Simulation summary

Task: estimate the BEEF-vdW result for the Ni₂ScGe₂ (1 0 0) surface [I4/mmm, no. 139] (thickness t = 5.8 Å) (remark: doubtful: it includes the strain energy of another functional's geometry).
Answer: surface formation energy 1.52 J/m^2

Q: What does revTPSS give for an iodine dopant on a sulfur site (I_S) (site 1 of 2) in Zn₃S₂Te [P3m1, no. 156] (doped with 25% iodine) (remark: doubtful: the moment doesn't fit the electron count, so bands are partly filled on this k-mesh)?
A: The total magnetic moment per cell is 0.858 μ_B and the largest single-site spin moment (m_max) is 0.210 μ_B.

Task: estimate the r²SCAN result for Li substituting for Hg (site 2 of 2) in SnHg3Se4 [I-42m] (1 in 12).
Answer: cell parameter a 6.282 Å, c-axis lattice parameter 12.51 Å, average distance from the dopant site to its 4 nearest neighbors 2.597 Å and volume change per atom -2.196 %

Q: What does GGA-PBEsol give for a manganese dopant on a copper site (Mn_Cu) in Al₅CuTa₂ [P4/mmm, no. 123] (1 of 4 replaced)?
A: The N(E) within ~0.4 eV of EF is 0.490 states/eV per atom, the spin polarization around the Fermi energy is 15.10 %, the total magnetic moment per cell is 1.29 μ_B and the largest single-site spin moment (m_max) is 1.696 μ_B.

Q: What does r²SCAN give for Cd4Hg4Se2TeS5 [Cm]?
A: The mixing energy relative to Cd₂Hg₂SeTe₃ and Cd₂Hg₂SeS₃ in the P3m1 structure is 4.354 meV/atom.

Q: What does PBEsol+SOC give for the (010) surface of FePt3Ni4 [Immm] (3.7 Å film)?
A: The N(E) within ~0.2 eV of EF is 1.614 states/eV per atom, the largest single-site spin moment (m_max) is 3.145 μ_B and the magnitude of the largest atomic orbital magnetic moment is 0.094 μ_B.

Task: estimate the HSE result for the neutral cesium vacancy (V_Cs) in Be₂CsI₅ [C2, no. 5] (32-site supercell, all Δμ = 0 relative to the elemental phases) (remark: doubtful: it includes the strain energy of another functional's geometry).
Answer: defect formation enthalpy ΔHf 4.82 eV

Task: estimate the MS-PBEl result for the Co₆Nb₆Ta (101̄1) surface [R3̄m, no. 166] (thickness t = 4.2 Å).
Answer: calculated E_gap 0.00 eV

Task: estimate the HSE result for the (10-10) surface of LiRhS2 [P-3m1] (9.3 Å film).
Answer: electron affinity (EA) 5.17 eV

Task: estimate the WC result for Rh.
Answer: N(E) within ~0.2 eV of EF 1.306 states/eV per atom and mean Fermi speed 6.090 10⁵ m/s

Q: What does r²SCAN give for the Ni₇Pd (112̄0) surface [R3̄m, no. 166] (thickness t = 3.8 Å)?
A: The N(E) within ~0.2 eV of EF is 1.076 states/eV per atom, the spin polarization around the Fermi energy is -67.15 % and the largest single-site spin moment (m_max) is 0.976 μ_B.

Q: What does EV93 give for a thin (100)-oriented layer of MoW₂Nb₂Ta (slab thickness of about 10 Å, indexed in the ordered cell, Mo atoms nearest the surface replaced with Ti)?
A: The N(E) within ~0.2 eV of EF is 1.207 states/eV per atom.

Task: estimate the GGA-PBEsol result for the PdV (1 1 0) surface [Pnma, no. 62] (thickness t = 3.9 Å).
Answer: calculated E_gap 0.00 eV

Q: What does r²SCAN give for Rh substituting for Ta in Ta2O5 [Cmmm] (1 in 12)?
A: The cell parameter a is 3.850 Å, the b-axis length is 12.96 Å, the c-axis lattice parameter is 3.853 Å, the average distance from the dopant site to its 6 nearest neighbors is 1.954 Å and the volume change per atom is -0.386 %.

Q: What does evGW0@r²SCAN give for neutral antisite selenium on the tin sublattice (Se_Sn) (site 1 of 3) in Sn₃ZrSSe₇ [P1, no. 1] (24 atoms per supercell) (remark: doubtful)?
A: The calculated widest DOS gap near the Fermi level EF is 0.424 eV and the calculated electronic gap between occupied and empty levels is 0.424 eV.

Task: estimate the HSE result for the (010) surface of ScGaN2 [Cm] (5.1 Å film).
Answer: surface formation energy 1.54 J/m^2

Task: estimate the BEEF-vdW result for a sodium dopant on a barium site (Na_Ba) in CoBaSO [P2₁/m, no. 11] (1 of 8 replaced).
Answer: total magnetic moment per cell 0.991 μ_B and largest single-site spin moment (m_max) 2.356 μ_B

Q: What does AM05 give for Rh₃CoAs₄P₄ [P1, no. 1] (remark: doubtful: it includes the strain energy of another functional's geometry)?
A: The ΔEf is -0.58 eV/atom.

Task: estimate the HSE result for the AgAuZr₂ (1 1 0) surface [P4/mmm, no. 123] (thickness t = 8.6 Å) (remark: doubtful: it includes the strain energy of another functional's geometry).
Answer: surface formation energy 1.42 J/m^2

Q: What does PBEsol+SOC give for Mn substituting for Ti in TiS2 [I41/amd] (1 in 8)?
A: The total magnetic moment per cell is 2.938 μ_B, the largest single-site spin moment (m_max) is 2.646 μ_B and the magnitude of the largest atomic orbital magnetic moment is 0.001 μ_B.

Task: estimate the PET-OMAD-S (machine-learned potential) result for In substituting for Pd in PdSe2 [Pa-3] (1 in 8).
Answer: ΔE_sub 0.37 eV

Q: What does LDA give for the Ir₅TiSc₄ (1 1 0) surface [P4/mmm, no. 123] (thickness t = 8.7 Å)?
A: The vacuum work function is 4.00 eV.

Task: estimate the GGA-PBEsol result for the (100) surface of Fe5Pt5Pd2 [C2/m] (18.1 Å film).
Answer: surface formation energy 2.38 J/m^2

Task: estimate the HSE result for a neutral Te vacancy (site 1 of 4) in MgCd7Te8 [Fmm2] (32-atom cell).
Answer: average outward relaxation of the first-neighbor shell around the defect -0.151 Å and max. displacement of host atoms 0.907 Å

Q: What does r²SCAN+D3(BJ) give for the (11-20) surface of CaAlAsO [P63mc] (5.8 Å film)?
A: The VBM depth below vacuum is 4.76 eV.

Q: What does GGA-PBEsol give for an antimony dopant on a selenium site (Sb_Se) (site 2 of 4) in Cd₅PbSe₆ [R3, no. 146] (1 of 24 replaced)?
A: The ΔE_sub is 1.78 eV.

Task: estimate the r²SCAN+rVV10 result for a magnesium dopant on a hafnium site (Mg_Hf) in 1T-HfTe₂ [P3̄m1, no. 164] (doped with 25% magnesium).
Answer: cell parameter a 3.991 Å, c-axis lattice parameter 6.614 Å, average distance from the dopant site to its 6 nearest neighbors 2.922 Å and volume change per atom -1.303 %

Q: What does optB88-vdW give for Ge substituting for Si in CaRuPtSi2 [I-4m2] (1 in 10) (remark: doubtful: it includes the strain energy of another functional's geometry)?
A: The ΔE_sub is 0.56 eV.

Q: What does rVV10 give for PtTeSe₄ [P1̄, no. 2]?
A: The average volume per atom is 25.7 Å³/atom.

Task: estimate the r²SCAN result for CaZr5N6 [C2/m].
Answer: shortest interatomic distance 2.259 Å

Q: What does MACE-MPA-0+D3(BJ) (machine-learned potential) give for a neutral Al-on-Se antisite in CuAlSe2 [P42/m] (32-atom cell, from the pure elements)?
A: The defect formation enthalpy ΔHf is 2.19 eV.

Task: estimate the MVS result for the NiTaSi (1 0 0) surface [Pnma, no. 62] (thickness t = 6.2 Å).
Answer: N(E) within ~0.2 eV of EF 0.873 states/eV per atom